Calculated properties

SevenNet-l3i5 (machine-learned potential) predicts that SmAsTe in Pnma has an enthalpy of formation of -1.23 eV/atom.
TM gives intermetallic Sr₃Zn₂Ga in P-3m1, #164 (remark: doubtful: it includes the strain energy of another functional's geometry) an enthalpy of formation of -0.16 eV/atom.
r²SCAN predicts that ordered CdS₀.₂Se₀.₂Te₀.₆ in Cm, #8 has an enthalpy of formation of -0.64 eV/atom.
SCAN+rVV10 predicts that CrIr2 in Cmcm (remark: doubtful: it includes the strain energy of another functional's geometry) has an enthalpy of formation of -0.20 eV/atom.
HSE06 predicts that SrCaCo₄Ga₃B in C2, #5 (remark: doubtful: it includes the strain energy of another functional's geometry) has an enthalpy of formation of 0.02 eV/atom.
HSE06 predicts that Rb₆Te₅Se in P31m, #157 has an enthalpy of formation of -0.97 eV/atom.
r²SCAN+D3(BJ) predicts that a 2D sheet of WReTe₄ (tungsten rhenium telluride) in P-1, #2 (1-layer-thick film) has an enthalpy of formation of 0.00 eV/atom.
PBEsol predicts that C₈N₄H₂₄BrCl in P2₁, #4 has an enthalpy of formation of -0.32 eV/atom.
vdW-DF2 gives Mg₄Zn₂S₄TeSe in Cm, #8 an enthalpy of formation of -1.37 eV/atom.
r²SCAN+D3(BJ) predicts that a sheet of ZrSnS4 in Cm (1 layer) has an enthalpy of formation of -1.10 eV/atom.
LDA gives VHf2SeS5 in Cm (remark: doubtful: it includes the strain energy of another functional's geometry) an enthalpy of formation of -1.49 eV/atom.
r²SCAN predicts that Sr4SnPbS6 in C2 has an enthalpy of formation of -1.82 eV/atom.
optPBE-vdW predicts that Co₅Ni₃B₄ (cobalt nickel boride) in Amm2, #38 (remark: doubtful: it includes the strain energy of another functional's geometry) has an enthalpy of formation of -0.19 eV/atom.
HSE06 predicts that intermetallic WRu₂Pt in Cmcm, #63 has an enthalpy of formation of -0.31 eV/atom.
PBEsol+D3(BJ) predicts that In₃Ga₄PAs₆ in Cm, #8 (remark: doubtful: it includes the strain energy of another functional's geometry) has an enthalpy of formation of -0.20 eV/atom.
MACE-MPA-0 (machine-learned potential) predicts that NbW₂S₃Se₃ in Cm, #8 (remark: doubtful: it includes the strain energy of another functional's geometry) has an enthalpy of formation of -0.76 eV/atom.